Simulation summary

Q: What does harmonic transition-state theory on RPBE//rev-vdW-DF2 give for the dissociation of adsorbed SiI3 into adsorbed SiI2 and I on Cu(111) (remark: the path may rise further; only an estimate, as no saddle converged; further bonds break past the saddle)?
A: The log10 of the forward rate constant in s⁻¹ at 200 °C is 12.2, the log10 of the forward rate constant in s⁻¹ at 300 °C is 12.2, the log10 of the forward rate constant in s⁻¹ at 400 °C is 12.2 and the log10 of the reverse reaction rate per site in s⁻¹ at unit coverages and 300 °C is 8.3.

Q: What does harmonic transition-state theory on rev-vdW-DF2 give for the reaction Al(acac)(CH3)2* → Al(CH3)2* + acac* on Al-terminated θ-CuAl2(001) (acac: acetylacetonate) (remark: this method missed its lab check on barriers)?
A: The log10 of the forward rate constant in s⁻¹ at 200 °C is 3.6, the log10 of the forward rate constant in s⁻¹ at 300 °C is 5.2, the log10 of the forward rate constant in s⁻¹ at 400 °C is 6.3 and the log10 of the reactive sticking probability at 300 °C is 0.0.

Task: estimate the harmonic transition-state theory on RPBE//rev-vdW-DF2 result for the reaction Ni(CO)3* → Ni(CO)2* + CO* on Ni/Si-terminated NiSi(010) (axes b < a < c).
Answer: log10 of the forward rate constant in s⁻¹ at 200 °C 11.8, log10 of the forward rate constant in s⁻¹ at 300 °C 12.1, log10 of the forward rate constant in s⁻¹ at 400 °C 12.2 and log10 of the reverse reaction rate per site in s⁻¹ at unit coverages and 300 °C 8.1

Q: What does harmonic transition-state theory on rev-vdW-DF2 give for the dissociation of adsorbed CH3F into adsorbed CH3 and F on Ir(211) (remark: this method missed its lab check on barriers)?
A: The log10 of the forward rate constant in s⁻¹ at 200 °C is 0.7, the log10 of the forward rate constant in s⁻¹ at 300 °C is 2.7, the log10 of the forward rate constant in s⁻¹ at 400 °C is 4.1, the log10 of the reverse reaction rate per site in s⁻¹ at unit coverages and 300 °C is -8.9 and the log10 of the reactive sticking probability at 300 °C is -9.2.

Q: What does harmonic transition-state theory on RPBE//rev-vdW-DF2 give for the decomposition Ni(CH2CHCH2)* → Ni(CH2CCH2)* + H* over Ni-terminated δ-Ni2Si(100), indexed with b < a < c (remark: the barrier may be too low, as DFT didn't follow the whole path)?
A: The log10 of the forward rate constant in s⁻¹ at 200 °C is 3.2, the log10 of the forward rate constant in s⁻¹ at 300 °C is 5.0, the log10 of the forward rate constant in s⁻¹ at 400 °C is 6.3 and the log10 of the reverse reaction rate per site in s⁻¹ at unit coverages and 300 °C is 9.8.

Task: estimate the harmonic transition-state theory on RPBE//rev-vdW-DF2 result for the reaction Ti(N(CH3)2)2Cp(NH)* + H* → Ti(N(CH3)2)Cp(NH)* + HN(CH3)2* on N/Ti-terminated TiN(100).
Answer: common logarithm of the rate constant of the forward reaction in s⁻¹ per site, at 200 °C and unit coverages 0.7, common logarithm of the rate constant of the forward reaction in s⁻¹ per site, at 300 °C and unit coverages 2.8, common logarithm of the rate constant of the forward reaction in s⁻¹ per site, at 400 °C and unit coverages 4.2 and log10 of the reverse reaction rate per site in s⁻¹ at unit coverages and 300 °C -10.9

Q: What does harmonic transition-state theory on r²SCAN+rVV10//rev-vdW-DF2 give for the reaction C2H6* → C2H5* + H* on Si-terminated tetragonal WSi2(112) (remark: the same calculation in rev-vdW-DF2 missed its lab check on barriers)?
A: The log10 of the forward rate constant in s⁻¹ at 200 °C is -0.7, the log10 of the forward rate constant in s⁻¹ at 300 °C is 1.4, the log10 of the forward rate constant in s⁻¹ at 400 °C is 2.8, the log10 of the reverse reaction rate per site in s⁻¹ at unit coverages and 300 °C is -6.8 and the log10 of the reactive sticking probability at 300 °C is -10.6.

Task: estimate the harmonic transition-state theory on r²SCAN+rVV10//rev-vdW-DF2 result for the reaction Ru(hfac)2* → Ru(CF3C(O)CC(CF3)O)(hfac)* + H* on Ru(0001) (hfac: hexafluoroacetylacetonate) (remark: the same calculation in rev-vdW-DF2 missed its lab check on barriers).
Answer: log10 of the forward rate constant in s⁻¹ at 200 °C -1.1, log10 of the forward rate constant in s⁻¹ at 300 °C 1.6, log10 of the forward rate constant in s⁻¹ at 400 °C 3.4 and log10 of the reverse reaction rate per site in s⁻¹ at unit coverages and 300 °C 2.3

Task: estimate the harmonic transition-state theory on RPBE//rev-vdW-DF2 result for the SiH2F(a) → SiH2(a) + F(a) step on the C49-TiSi2(021) slab terminated by Si (bulk cell with a < c < b).
Answer: log10 of the forward rate constant in s⁻¹ at 200 °C 3.2, log10 of the forward rate constant in s⁻¹ at 300 °C 4.8, log10 of the forward rate constant in s⁻¹ at 400 °C 5.9 and log10 of the reverse reaction rate per site in s⁻¹ at unit coverages and 300 °C 6.7

Task: estimate the harmonic transition-state theory on optB88-vdW//rev-vdW-DF2 result for formation of cyclo[CH2CH2CHCHCH]* and H* from cyclo[CH2CH2CH2CHCH]* on the Al3Sc(111) facet with Al/Sc termination (remark: the same calculation in rev-vdW-DF2 missed its lab check on barriers).
Answer: log10 of the forward rate constant in s⁻¹ at 200 °C 7.6, log10 of the forward rate constant in s⁻¹ at 300 °C 8.6, log10 of the forward rate constant in s⁻¹ at 400 °C 9.3, log10 of the reverse reaction rate per site in s⁻¹ at unit coverages and 300 °C 8.2 and log10 of the reactive sticking probability at 300 °C -1.9

Task: estimate the harmonic transition-state theory on rev-vdW-DF2 result for the reaction Mo((CH3)3CN)2(CH3NCH2)(N(CH3)2)* → Mo((CH3)3CN)2(N(CH3)2)* + CH3NCH2* on Mo(110) (remark: this method missed its lab check on barriers; the barrier may be too low, as DFT didn't follow the whole path).
Answer: log10 of the forward rate constant in s⁻¹ at 200 °C 7.3, log10 of the forward rate constant in s⁻¹ at 300 °C 8.2, log10 of the forward rate constant in s⁻¹ at 400 °C 8.8 and log10 of the reverse reaction rate per site in s⁻¹ at unit coverages and 300 °C -0.4

Q: What does harmonic transition-state theory on optB88-vdW//rev-vdW-DF2 give for the reaction Mo((CH3)3CN)2(N(CH3)2)2* → Mo((CH3)3CN)2(N(CH3)2)* + N(CH3)2* on Si-terminated hexagonal MoSi2(10-11) (remark: the same calculation in rev-vdW-DF2 missed its lab check on barriers)?
A: The log10 of the forward rate constant in s⁻¹ at 200 °C is 12.4, the log10 of the forward rate constant in s⁻¹ at 300 °C is 12.5, the log10 of the forward rate constant in s⁻¹ at 400 °C is 12.6, the log10 of the reverse reaction rate per site in s⁻¹ at unit coverages and 300 °C is -2.5 and the log10 of the reactive sticking probability at 300 °C is 0.0.

Task: estimate the harmonic transition-state theory on r²SCAN+rVV10//rev-vdW-DF2 result for splitting of chemisorbed AlH(CH3)F into adsorbed Al(CH3)F and a hydrogen adatom on Al-terminated RuAl(100) (remark: the same calculation in rev-vdW-DF2 missed its lab check on barriers).
Answer: log10 of the forward rate constant in s⁻¹ at 200 °C 0.8, log10 of the forward rate constant in s⁻¹ at 300 °C 3.1, log10 of the forward rate constant in s⁻¹ at 400 °C 4.7, log10 of the reverse reaction rate per site in s⁻¹ at unit coverages and 300 °C 11.3 and log10 of the reactive sticking probability at 300 °C 0.0

Task: estimate the harmonic transition-state theory on RPBE//rev-vdW-DF2 result for splitting of chemisorbed SiH3F into adsorbed SiH2F and a hydrogen adatom on Si-terminated TaSi2(10-12).
Answer: log10 of the forward rate constant in s⁻¹ at 200 °C 12.8, log10 of the forward rate constant in s⁻¹ at 300 °C 12.9, log10 of the forward rate constant in s⁻¹ at 400 °C 13.0, log10 of the reverse reaction rate per site in s⁻¹ at unit coverages and 300 °C 10.5 and log10 of the reactive sticking probability at 300 °C -1.4

Task: estimate the harmonic transition-state theory on optB88-vdW//rev-vdW-DF2 result for the conversion of Ta(NH)F2* + H* to Ta(NH)F* + HF* on the N termination of ε-TaN(10-11) (remark: the same calculation in rev-vdW-DF2 missed its lab check on barriers; freeing the products takes more than this barrier; only an estimate, as no saddle converged; a reactant or product has no intact minimum).
Answer: common logarithm of the rate constant of the forward reaction in s⁻¹ per site, at 200 °C and unit coverages -18.6, common logarithm of the rate constant of the forward reaction in s⁻¹ per site, at 300 °C and unit coverages -12.9 and common logarithm of the rate constant of the forward reaction in s⁻¹ per site, at 400 °C and unit coverages -8.8

Task: estimate the harmonic transition-state theory on r²SCAN+rVV10//rev-vdW-DF2 result for Al–Cp bond cleavage in adsorbed Al(N(CH3)2)(Cp) that leaves both Al(N(CH3)2) and Cp bound to Al/Ir-terminated IrAl(110) (remark: the same calculation in rev-vdW-DF2 missed its lab check on barriers).
Answer: log10 of the forward rate constant in s⁻¹ at 200 °C 8.2, log10 of the forward rate constant in s⁻¹ at 300 °C 9.2, log10 of the forward rate constant in s⁻¹ at 400 °C 9.9 and log10 of the reverse reaction rate per site in s⁻¹ at unit coverages and 300 °C 9.8